Calculated properties

Crystal  Space group  System  Functional  Remark  Result
HfO2(-111) (monoclinic, clean surface)  -  one impact of a neutral 25 eV Ar atom, incident along the normal, aimed at a point 0.1 Å from the highest Hf atom, on a line that passes 1.69 Å from O at the top and 0.10 Å from Hf 0.9 Å below the top, slab at 0 K, depths below the host's highest atom, negative above it  r²SCAN molecular dynamics  one trajectory, not a mean  distance from the projectile to its nearest atom (at 1.2 fs) 3.90 Å; distance from the projectile to its nearest atom (at 7.1 fs) 3.33 Å; distance from the projectile to its nearest atom (at 13 fs) 2.79 Å; distance from the projectile to its nearest atom (at 19 fs) 2.33 Å; distance from the projectile to its nearest atom (at 25.2 fs) 1.84 Å; distance from the projectile to its nearest atom (at 31.1 fs) 1.57 Å
wurtzite AlN alloyed with Ca at 2.08% of the metal sites and O at 2.08% of the non-metal sites  -  cell and ions relaxed to zero stress, single Al47CaN47O SQS cell  r²SCAN+rVV10  this method missed its lab check  electromechanical coupling kt² 7.4 %
thermal ALD of Ru on Ru(0001) from [RuCl2(CO)3]2, then HI, then H2  -  doses: 10 Pa for 2 s then 100 Pa for 10 s then 100 Pa for 10 s, with 5 s purges  a mean-field microkinetic model on optB88-vdW//rev-vdW-DF2 (worse than guessing on published processes)  this model missed its lab check; the model has no sink for the precursor's carbon, so any that stays limits growth; no sign that the precursor is stable  highest temperature of the ALD window (scanned from 50 to 400 °C) 325 °C
amorphous In-Ga-Zn oxide (In:Ga:Zn = 2:1:1)  -  In atom (bonded to 5 O; 2.59 Å from the defect) at interstitial H (charge +1; as a hydroxyl; nearest metals Ga at 2.5 Å, In at 2.6 Å, In at 2.6 Å, Zn at 2.8 Å and In at 2.9 Å)  HSE06 on r²SCAN geometries  such values missed their lab check, which had only other elements; a learned potential made the glass  quadrupole coupling C_Q of ¹¹⁵In 151 MHz
amorphous SiO2 surface with an OH density of 4.1 nm⁻²  -  reaction Ru(tmm)(CO)3 → Ru(tmm)(CO)2* + CO (Ru(tmm)(CO)3 = tricarbonyl(trimethylenemethane)ruthenium) at a full inhibitor layer of pivalic acid (bound by tBuCOOH + OH* → C5H9O2* + H2O; 2.8 per nm²), lateral cell area: 1.45 nm²  HSE06-D3(BJ)//r²SCAN+rVV10  not checked against measurements; one patch of a glass that a learned potential made; the slab has a lower form  transition-state energy (relative to the separated reactants) 2.08 eV; activation barrier (from the adsorbed state) 2.72 eV; shift of the transition-state energy by the inhibitor (inhibited less uninhibited surface, each at its best site) 1.14 eV; reaction energy (from the separated reactants to the adsorbed products) 1.80 eV; reaction energy (from the separated reactants to the separated products) 1.71 eV
regular Al-O bond near the interface of Al2O3 on Al0.25Ga0.75N(0001)  -  1.6 Å into the amorphous Al2O3 from interface 1, the Ga face, (0001), of Al0.25Ga0.75N against Al2O3, total charge 0, reaction: among the atoms of Al-O + HF, a step that breaks O-Al, Al-F, O-H and Al-F and forms O-H, O-Al, Al-F and Al-F  r²SCAN + transition-state theory with a kT/h prefactor  one path at one site in one model; a more direct path may be much lower; not checked against measurements  log10 of the zero-point-corrected forward rate per second (at 125 °C) -17.8; log10 of the zero-point-corrected forward rate per second (at 400 °C) -5.0; log10 of the zero-point-corrected reverse rate per second (at 125 °C) 9.5; log10 of the zero-point-corrected reverse rate per second (at 400 °C) 11.1
amorphous Ta2O5 with 4.7 OH per nm²  -  reaction O-H* + Hf(OtBu)4 → O-Hf(OtBu)3* + tBuOH (Hf(OtBu)4 = tetrakis(tert-butoxo)hafnium), 1.27 nm² cell, gas at 10 Pa  transition-state theory on optB88-vdW//r²SCAN+rVV10  r2SCAN+rVV10 missed its lab check on sticking probabilities; a higher saddle may lie on the way; a lower path may exist; crowded by its periodic images; one patch of a glass that a learned potential made; the slab has a lower form  log10 of the net rate per site in s⁻¹, ignoring competing reactions (150 °C) 4.1; log10 of the net rate per site in s⁻¹, ignoring competing reactions (250 °C) 4.0; log10 of the net rate per site in s⁻¹, ignoring competing reactions (350 °C) 4.0; log10 of the net rate per site in s⁻¹, ignoring competing reactions (450 °C) 4.0
TaH surface species on a TaSi2(10-12) slab with silicon termination  -  -  RPBE//rev-vdW-DF2  the same calculation in rev-vdW-DF2 missed its lab check; the surface itself rearranges  formation energy (against Ta(s) and H2(g)) 0.41 eV
GaInZnO4  R3m, No. 160  B dopant on a Ga site (BGa), chemical potentials referenced to the elemental phases  HSE06 hybrid DFT  not checked against measurements  formation energy with Fermi level in mid gap 0.74 eV; most stable charge with Fermi level in mid gap 0.00 e; formation energy with Fermi level at valence band top (charge +2) -1.00 eV; formation energy with Fermi level at valence band top (charge +1) -0.31 eV; formation energy with Fermi level at valence band top (charge 0) 0.74 eV
gaseous CoFCl  -  name: chlorofluorocobalt  binary-encounter-Bethe (BEB) theory on Hartree-Fock orbitals with an ωB97M-V threshold  not checked against measurements; Hartree-Fock's electronic state may differ from DFT's  total electron-impact ionization cross section at 12 eV 0.191 Å²; total electron-impact ionization cross section at 15 eV 0.919 Å²; total electron-impact ionization cross section at 20 eV 2.37 Å²; total electron-impact ionization cross section at 30 eV 4.51 Å²; total electron-impact ionization cross section at 50 eV 6.44 Å²; total electron-impact ionization cross section at 70 eV 7.02 Å²
adsorbed CH3CCHCCH2 on Co/Si-terminated CoSi2(110)  -  -  RPBE//rev-vdW-DF2  the same calculation in rev-vdW-DF2 missed its lab check  formation energy (against CH4(g) and H2(g)) 5.68 eV
In-Ga-Zn oxide (amorphous, 5:1:3 metal atomic ratio)  -  O atom (bonded to 2 In and 2 Zn; 3.95 Å from the defect) at interstitial H (charge -1; as a hydroxyl; nearest metals Zn at 2.4 Å, Ga at 2.5 Å, In at 2.6 Å, In at 2.7 Å and In at 2.8 Å)  HSE06 on r²SCAN geometries  such values missed their lab check; a learned potential made the glass; metals trap two of the electrons, and in HSE06 such forms are almost never as stable as charge +1  quadrupole coupling C_Q of ¹⁷O 3.49 MHz